Computed values

(BF3)(PF3) [P1], (10-1) slab | r2SCAN+rVV10 | surface energy 0.1 J m⁻²
AcSiBO5 [Pc], no spin | HSE06 hybrid DFT | V/N 12 Å³ per atom
KCuThS3 [Cmcm] | r2SCAN+rVV10 | ΔHf -1.7 eV per atom
GeSeS [C2] | Meep, on r2SCAN with the gap of HSE06 | wire-grid polarizer extinction ratio at 193 nm 30.8 dB | wire-grid transmission for the passed polarisation at 193 nm 28 %
Sr2ScIrAsO3 [P4/nmm] | r2SCAN meta-GGA | V/N 16 Å³ per atom
Rb2Sn4TeBr8 [I4/m] | HSEsol, of the electrons alone, at long wavelengths | birefringence Δn 0.420 | n 2.119
AgAuGaAlTe4 [I-4], temperature: 300 | r2SCAN meta-GGA | r2SCAN Boltzmann-transport lattice thermal conductivity κl along the best-conducting direction at room temperature 0.48 W/m-K | average LTC at room temperature excluding isotope scattering, from r2SCAN Boltzmann transport calculations 0.44 W/m-K | four-phonon contribution to the total scattering rate of heat-carrying phonons at room temperature (BTE, r2SCAN) 35.0 % | phonon mean free path at 50% cumulative lattice thermal conductivity at room temperature (BTE, r2SCAN) 7.9 nm | r2SCAN phonon thermal conductivity in the a direction at room temperature from Boltzmann transport theory 0.48 W/m-K | r2SCAN lattice thermal conductivity κL in the b direction at room temperature from the phonon Boltzmann equation 0.48 W/m-K
BiNi6O8 [Fm-3m] | r2SCAN meta-GGA | V/N 10 Å³ per atom
MgZnTe2 [I-42d] | QSGW | calculated energy band gap 3.6 eV
CdInGaSnP4 [I-4], temperature: 300 | r2SCAN+rVV10 | κph ∥ c (300 K, BTE, r2SCAN) 23.46 W/m-K
ZnAlON [R3m], temperature: 300, grain: 20 | r2SCAN meta-GGA | κph ∥ c (300 K, BTE, r2SCAN) 42.37 W/m-K
TiMn2Co6Si3 [Immm] | r2SCAN meta-GGA | shear modulus 125 GPa | E 316 GPa
AlTa4Te4 [Pbam] | r2SCAN meta-GGA | rms Fermi velocity 1.97 10⁵ m/s | a-axis plasma frequency 0.52 eV | plasma frequency ωp along b 0.71 eV | ωp,c 2.44 eV | Drude plasma frequency anisotropy ratio at the r2SCAN level (largest over second largest of the three axes) 3.4
NiRhIn2 [P4/mmm] | r2SCAN+rVV10 | shear modulus 46 GPa | E 127 GPa
HfTi2Nb3 [Cmmm] | DFT (PBEsol) | shear modulus 38 GPa | E 105 GPa
RbSn3Sb3 [Cmc2_1] | perturbation theory (r2SCAN) | ε∞ (AMSET input) 11.5
Ag2SiTe3 [Cc] | r2SCAN meta-GGA | V/N 30 Å³ per atom
Ba2AlNbO6 [Fm-3m], temperature: 300, grain: 20 | r2SCAN meta-GGA | κph ∥ c (300 K, BTE, r2SCAN) 8.66 W/m-K
MnGe3O8 [Cmmm] | HSE06 hybrid DFT | calculated energy band gap 3.2 eV
Sr5Bi2O2 [P4/mmm] | r2SCAN+rVV10 | ΔHf -2.0 eV per atom
Ti3Si(10-10) surface [P6_3/mmc] | r2SCAN meta-GGA | surface energy 2.0 J m⁻²
W3Si2O13 [P1] | r2SCAN+U, of the electrons alone, at long wavelengths | birefringence Δn 0.263 | n 2.022
TaV2O6 [P4_2/mnm] | r2SCAN+U | ΔHf -2.8 eV per atom
Cu4Mo5O17 [P-1] | HSE06 hybrid DFT | calculated energy band gap 1.7 eV
AlSi8As [Pmn21] | r2SCAN+rVV10 | V/N 21 Å³ per atom
TiTa3CoOs3Sb4(02-21) surface [R3m], no spin | r2SCAN meta-GGA (remark: may be polar) | surface energy 2.0 J m⁻²
Cu3AsO4 [Pmn2_1] | r2SCAN+U | density ρ 5.79 g/cm^3 | decomposition energy ΔEd (compound minus competing phases) 43 meV atom⁻¹
BeGeSe3 [Cc] | r2SCAN meta-GGA | net magnetic moment μ 0.0 μB/atom
Sc3SiC3 [P6_3mc] | r2SCAN meta-GGA | V/N 14 Å³ per atom
PaGeSb [P4/nmm] | r2SCAN, intrinsic part, bands filled at 300 K | r2SCAN SHC -250 ħ/e S/cm | collinear spin Hall conductivity from r2SCAN with spins parallel to the spin current 223 ħ/e S/cm
MgTiAs2O6(01-11) surface [P3m1] | r2SCAN meta-GGA | surface energy 0.7 J m⁻²
LiSi3As3 [Pbam], temperature: 300 | r2SCAN+rVV10 | r2SCAN Boltzmann-transport lattice thermal conductivity κl along the best-conducting direction at room temperature 20.46 W/m-K | average LTC at room temperature excluding isotope scattering, from r2SCAN Boltzmann transport calculations 9.01 W/m-K | four-phonon contribution to the total scattering rate of heat-carrying phonons at room temperature (BTE, r2SCAN) 11.5 % | phonon mean free path at 50% cumulative lattice thermal conductivity at room temperature (BTE, r2SCAN) 83.9 nm | r2SCAN phonon thermal conductivity in the a direction at room temperature from Boltzmann transport theory 4.60 W/m-K | r2SCAN lattice thermal conductivity κL in the b direction at room temperature from the phonon Boltzmann equation 1.65 W/m-K